Computed values

According to WC, Li2TaNbO6 (R-3) (remark: doubtful: the cell and its end members may not have kept one structure) has a ΔH_mix relative to LiNbO3 (R-3c) and LiTaO3 (R-3c) of -2.061 meV atom⁻¹.